Simulation summary

According to HSE, C on B's site next to Mg on B's site in h-BN (space group P63/mmc) (at the measured lattice, charge +1, spin 1/2, about C1 symmetry, nucleus: B with 3 N at 1.43 to 1.46 Å, 1.43 Å from the atom with the most spin) (remark: in a test radical the isotropic part was over 25% off the all-electron value) has a principal ¹¹B hyperfine value (smallest in size) of 1.61 MHz, a principal ¹¹B hyperfine value (middle in size) of -12.6 MHz, a principal ¹¹B hyperfine value (largest in size) of -15.6 MHz and a core-polarization part of the isotropic ¹¹B hyperfine coupling of -0.15 MHz.
According to HSE, a complex of C on the Si site and a B substitutional on Si in 3C-SiC (3C polytype, charge 0, spin 1/2, about Cs symmetry, nucleus: B with 3 C at 1.64 Å, part of the defect, 2.61 Å from the atom with the most spin) (remark: in a test radical the isotropic part was over 25% off the all-electron value) has a principal ¹¹B hyperfine value (smallest in size) of -0.71 MHz, a principal ¹¹B hyperfine value (middle in size) of -0.76 MHz, a principal ¹¹B hyperfine value (largest in size) of 4.64 MHz and a core-polarization part of the isotropic ¹¹B hyperfine coupling of -0.23 MHz.